Simulation summary

rev-vdW-DF2 predicts that a nanosheet of CdI2-type hafnium diselenide (1L nanosheet) has an ionization potential (IP) of 5.72 eV.